First-principles data

Formula & Symmetry & Functional & Remark & Volume dependence of the magnetic moment, ∂ln m/∂ln V & Bulk modulus [GPa] & expt. \\
\hline
cupromolybdite (Cu$_{3}$Mo$_{2}$O$_{9}$) & - & r²SCAN & - & 0.15 & 46.8 & - \\
NiRh$_{2}$Pt$_{6}$ & No. 12 & r²SCAN & - & 2.94 & 247 & - \\
MnPd12In3 & P4/mmm & r²SCAN & - & 0.37 & 161 & - \\
Ba$_{2}$NdMoO$_{6}$ & No. 2 & r2SCAN+U & 4f moments left out & 0.38 & 134 & - \\
CeSn3 & Pm-3m & r²SCAN & - & 0.90 & 57.7 & bulk modulus = 54 GPa \\
AgV$_{2}$S$_{4}$ & No. 12 & r²SCAN & - & 0.40 & 62.7 & - \\
FeNi$_{5}$ & No. 65 & r²SCAN & - & 0.52 & 214 & - \\
infinite-layer NdNiO$_{2}$ & - & r2SCAN+U & 4f moments left out & 0.34 & 161 & - \\